compound, space group, case, functional, result
Mg3(BO3)F3, P63/m, at 600 K, r2SCAN, "κ_L,a 4.3 W/(m·K); κ_ph ∥ b 4.3 W/(m·K); lattice thermal conductivity along [001] 10 W/(m·K)"
monoclinic SrO2 (strontium peroxide), "C2/c, monoclinic", positive charge carriers (holes), r2SCAN + SOC, "S (600 K, doping 1e+18 cm⁻³) 868 μV K⁻¹; S (600 K, doping 1e+19 cm⁻³) 670 μV K⁻¹; S (600 K, doping 1e+20 cm⁻³) 471 μV K⁻¹; S (600 K, doping 1e+21 cm⁻³) 274 μV K⁻¹"
orthorhombic Ba2SrTi3O9, "Cmm2, orthorhombic", -, r2SCAN, maximum electronic contribution to the Pockels coefficient 1.99 pm/V
ScPdPt2, P4/mmm, -, PBEsol + SOC, energy below which phonons contribute half of the electrical resistivity at 77 K 13 meV
tetragonal GeSiS4, "I-4, tetragonal", -, r2SCAN, ν of the strongest IR band 527 cm^-1; integrated molar absorption coefficient of the strongest IR band 933 km/mol; sum of infrared (IR) band intensities 2457 km/mol; maximum polar-mode LO frequency ω_LO 562 cm^-1
orthorhombic SrZn2O3, "Immm, orthorhombic", positive charge carriers (holes), HSE06 + SOC, "S (600 K, doping 1e+18 cm⁻³) 722 μV K⁻¹; S (600 K, doping 1e+19 cm⁻³) 524 μV K⁻¹; S (600 K, doping 1e+20 cm⁻³) 327 μV K⁻¹; S (600 K, doping 1e+21 cm⁻³) 137 μV K⁻¹"
NaSr3Be3(BO3)3F4, R3m, electrons, HSE06 + SOC, "S (600 K, doping 1e+18 cm⁻³) -501 μV K⁻¹; S (600 K, doping 1e+19 cm⁻³) -305 μV K⁻¹; S (600 K, doping 1e+20 cm⁻³) -130 μV K⁻¹"
rhombohedral Sr4CoRe2O12, "R-3m, rhombohedral", -, r2SCAN+U, net spin moment 0.00 μB/atom